DFT results

Si2H6 adsorbed on OH/H2O-terminated GaN(0001), 3 OH and 1 H2O per 4 top Ga atoms, associative (non-dissociative) adsorption at 0.95 nm⁻²
functional: rev-vdW-DF2//r²SCAN+rVV10
remark: not checked against measurements; the slab has an unscreened polarization field; the surface is metastable, as it has a lower form
E_ad (negative values indicate attraction to the surface): -0.26 eV

hydroxylated α-cristobalite SiO2(101) (single silanols, 4.9 OH/nm²), band of the umbrella of CH3 bonded to Si (3 modes per cell) at the reacting site before the step O-SiMe3* + AlMe2(OiPr) → O-AlMe(OiPr)* + SiMe4 (earlier: SiMe3(NMe2) binds at O-H and loses NMe2 as HNMe2), 1.6 nm² surface cell
functional: DFT-PBEsol
remark: not checked against measurements
out-of-plane IR intensity per cell: 19 km/mol

Al3O3N in the amorphous state, one triplet O2 molecule
functional: PBE0-D3(BJ) on r²SCAN+rVV10 geometries
remark: not checked against measurements; a learned potential made the glass; the search can miss sites where the gas takes an electron or reacts; for the intact gas, which may also react with the glass; may be too low, as a cell with no path isn't counted; in some cells the gas reacts beyond the saddle, or the gas is partly an ion, which semilocal DFT favours, or some of the gas's spin passes to the glass, or the barrier is only a lower bound for its path, or a lower path may be missing
median permeation activation energy E_P (4 cells, maximum along the most favorable pathway through the glass, measured from the free gas): 4.94 eV

a-InGaZnO4 cooled at a rate of 3 × 10¹² K/s, O atom (bonded to 1 In, 1 Ga and 2 Zn; 3.85 Å from the defect) at interstitial H (charge +1; as a hydroxyl; nearest metals Ga at 2.4 Å, Zn at 2.5 Å, In at 2.9 Å, Zn at 3.0 Å and Ga at 3.3 Å)
functional: HSE06 on r²SCAN geometries
remark: such values missed their lab check; a learned potential made the glass
¹⁷O quadrupolar coupling constant C_Q: -3.69 MHz

amorphous In-Ga-Zn oxide (In:Ga:Zn = 2:1:3), Zn atom (bonded to 4 O at 1.88 to 2.09 Å), defect-free, quenched sample 7
functional: HSE06 on r²SCAN geometries
remark: such values missed their lab check; a learned potential made the glass; the sign means little, as η is near 1
⁶⁷Zn quadrupolar coupling constant C_Q: -24.5 MHz

monoclinic ZrO2 (P21/c), Cr on Zr's site, charge -1, spin 3/2, about C1 symmetry, nucleus: Zr with 7 O at 2.05 to 2.31 Å, 3.3 Å from the atom with the most spin
functional: PBEsol on HSE06 geometries
remark: hardly checked against measurements for such a metal; the isotropic part is numerically unsure by about 3 MHz; the isotropic part lacks core polarization
⁹¹Zr Fermi contact term A_iso: -3.00 MHz

the reaction Hf(N(CH3)2)2CpN* → Hf(N(CH3)2)2(Cp)* + N* on Hf/N-terminated HfN(100)
functional: optB88-vdW//rev-vdW-DF2
remark: this method puts whole depositions too far uphill
energy change of the surface reaction, each species adsorbed on its own: 1.99 eV

amorphous In-Ga oxide (In:Ga = 2:1), H atom (of a hydroxyl; nearest O at 0.989 and 1.67 Å; its O has In at 2.13 Å (which has 6 O), In at 2.29 Å (6 O), In at 2.31 Å (5 O)) at interstitial H (charge +1; as a hydroxyl; nearest metals In at 2.3 Å, In at 2.6 Å, In at 2.7 Å, In at 2.7 Å and Ga at 3.0 Å)
functional: DFT-r2SCAN
remark: such values missed their lab check, which had only other elements; a learned potential made the glass
quadrupolar coupling C_Q(²H): 0.216 MHz
asymmetry η_Q of the quadrupole coupling tensor: 0.06